{"compound": "Ga4AlBAs6", "space_group": "Cm", "method": "PBEsol", "volume [Å³ per atom]": 21}
{"compound": "rutile tungsten dioxide", "space_group": "P4_2/mnm", "observed": "WO2 (monoclinic, P21/c): formation enthalpy -589.5 kJ/mol (298 K)", "method": "r2SCAN", "formation energy [eV per atom]": -2.0}
{"compound": "ZrPtSe2Te2", "system": "ultrathin sheet, in-plane strain: +3%, biaxial", "method": "PBEsol", "remark": "doubtful", "electron affinity [eV]": 4.6}
{"compound": "TiVMnCo", "space_group": "P4mm", "method": "PET-OMat-S (machine-learned potential)", "shear modulus (Hill average) [GPa]": 78.30, "Young's modulus (Hill average) [GPa]": 205.9, "elastic constant C11 [GPa]": 316.6, "elastic constant C12 [GPa]": 122.5, "elastic constant C13 [GPa]": 124.7, "elastic constant C33 [GPa]": 291.5}